Calculated properties

HSE06 ΔSCF on r2SCAN+rVV10 geometries gives a C atom (in C3H10N, which has no bond to the surface; bonded to 3 H and C) of reacted HNEtMe (turned into C3H10N (with H from the slab, with no bond to the surface)) on amorphous SiO₂ with 4.1 OH groups/nm² (coverage 0.69 per nm²) (remark: not checked against measurements; one small patch, and a learned potential made the glass; the surface is metastable, as it has a lower form; other products may be lower) a core-level C 1s binding-energy shift (relative to C bonded to 3 H and C in gaseous HNEtMe) of 0.33 eV.